First-principles data

According to PBEsol ΔSCF on r2SCAN+rVV10 geometries, a Cl atom (in BCl2; bonded to B, and to Al of the surface) of reacted BCl3 (split into BCl2 (on Al and O) and Cl (on Al)) on pristine surface of amorphous Al2O3 (adsorbed at a surface density of 0.90 × 10¹⁴ per cm²) (remark: its lab check passed, but had no case like this; one small patch, and a learned potential made the glass; other products may be lower) has a Cl 2p3/2 binding energy (referenced to the vacuum level of the adsorbate-free surface, calibrated to one measured line) of 205.82 eV.
According to r2SCAN ΔSCF on r2SCAN+rVV10 geometries, a Cl atom (in Cl3Zr; bonded to Zr; one of 3 alike) of reacted ZrCl4 (split into Cl3Zr (on O) and Cl (with no bond to the surface)) on Si(111), with one OH on each top Si atom (coverage 0.87 per nm²) (remark: its lab check passed, but had no case like this; an idealized termination; other products may be lower) has a Cl 2p3/2 binding energy (referenced to the vacuum level of the adsorbate-free surface, calibrated to one measured line) of 203.13 eV.
According to HSE06 ΔSCF on r2SCAN+rVV10 geometries, a Cl atom (bonded to Ti; one of 4 alike) of intact adsorbed TiCl4 on OH/H-terminated AlN(10-10) (one OH on each top-layer Al, one H on each top-layer N) (adsorbed at a surface density of 1.08 × 10¹⁴ per cm²) (remark: its lab check passed, but had no case like this; the surface is metastable, as it has a lower form) has a Cl 2p3/2 binding energy (referenced to the vacuum level of the adsorbate-free surface, calibrated to one measured line) of 203.04 eV.
According to PBEsol ΔSCF on r2SCAN+rVV10 geometries, a Cl atom (bonded to Si of the surface) of reacted BCl3 (split into BCl2 (on N) and Cl (on Si)) on bare β-Si3N4(10-10) (coverage 0.76 per nm²) (remark: its lab check passed, but had no case like this; other products may be lower) has a Cl 2p3/2 binding energy (referenced to the vacuum level of the adsorbate-free surface, calibrated to one measured line) of 205.27 eV.
According to HSE06 ΔSCF on r2SCAN+rVV10 geometries, a Cl atom (in Cl5Si2; bonded to Si; one of 5 alike) of the adsorbed product of the step O-H* + Si2Cl6 → O-Si(SiCl3)Cl2* + HCl (SiCl3 = trichlorosilyl) on hydroxylated wurtzite ZnO(10-10) bearing terminal OH, bridging OH and H2O at 3.0, 3.0 and 3.0 per nm² respectively (adsorbed at a surface density of 0.75 × 10¹⁴ per cm²) (remark: its lab check passed, but had no case like this; the product may have lower forms) has a Cl 2p3/2 binding energy (referenced to the vacuum level of the adsorbate-free surface, calibrated to one measured line) of 205.05 eV.
At the r2SCAN ΔSCF on r2SCAN+rVV10 geometries level, a Cl atom (bonded to 2 La of the surface; accepting 3 H bonds from O) of reacted SiMe3Cl (split into C3H9Si (on O) and Cl (on La)) on hydroxylated hexagonal La2O3(0001), with 10.0 OH per nm² (coverage 0.83 per nm²) (remark: its lab check passed, but had no case like this; one of several forms of this termination; the surface is metastable, as it has a lower form; other products may be lower; a little less sure, as it converged slowly) shows a Cl 2p3/2 binding energy (referenced to the vacuum level of the adsorbate-free surface, calibrated to one measured line) of 201.43 eV.
According to r2SCAN ΔSCF on r2SCAN+rVV10 geometries, a Cl atom (bonded to Ti of the surface) of reacted SiH3Cl (split into SiH3 (on N and Ti) and Cl (on Ti)) on TiN(100) (clean surface) (adsorbed at a surface density of 0.86 × 10¹⁴ per cm²) (remark: its lab check passed, but had no case like this; other products may be lower) has a Cl 2p3/2 core-level binding energy (CLBE, Fermi-level reference, aligned to one measured peak) of 198.75 eV.